Task: estimate the r2SCAN+rVV10 on rescaled rev-vdW-DF2 geometries result for Rh(110) with one top-layer Rh atom replaced by P (remark: the same calculation in rev-vdW-DF2 missed its lab check on pure metals).
Answer: reaction energy of P-for-Rh substitution by PH3 gas, with 3/2 H2(g) and solid Rh as by-products -2.54 eV and solute segregation energy (zero at the corresponding site 5.2 Å deep, negative where this site is more stable) -2.05 eV

Task: estimate the RPBE on rescaled rev-vdW-DF2 geometries result for the Ti_Si defect in the first atomic layer of Si-terminated t-MoSi2(112) (remark: the same calculation in rev-vdW-DF2 missed its lab check on pure metals).
Answer: substitutional energy of Ti at the Si site (μ_Ti and μ_Si from the pure solids) -0.04 eV and solute segregation energy (zero at the corresponding site 4.4 Å deep, negative where this site is more stable) -0.66 eV

Q: What does r2SCAN+rVV10 on rescaled rev-vdW-DF2 geometries give for Nb in place of one Al atom 2.8 Å below the Al-terminated RuAl(100) surface (remark: the same calculation in rev-vdW-DF2 missed its lab check on pure metals)?
A: The substitutional energy of Nb at the Al site (μ_Nb and μ_Al from the pure solids) is -0.01 eV and the solute segregation energy (zero at the corresponding site 5.8 Å deep, negative where this site is more stable) is 0.26 eV.

Q: What does rev-vdW-DF2 give for Si-terminated C49-TiSi2(021) with one Ti atom 4.5 Å below the surface replaced by N (axes a < c < b, N relaxes off the site) (remark: this method missed its lab check on pure metals; the real surface would probably be partly covered by its own adatoms)?
A: The reaction energy of N-for-Ti substitution by NH3 gas, with 3/2 H2(g) and solid Ti as by-products is 3.70 eV.